DFT results

gallium(III) nitride by GGA-PBE -> compression modulus 174 GPa [lab value: bulk modulus 210 GPa (wurtzite, 300 K, adiabatic, from the measured elastic constants)]